Within r2SCAN meta-GGA, a neutral vacant iron site in Fe2LaAsN in Cmcm, orthorhombic (μ_Fe at the Fe-rich limit) is found to have a formation energy of the unrelaxed defect of 0.66 eV and a net moment change of 2.9 μ_B.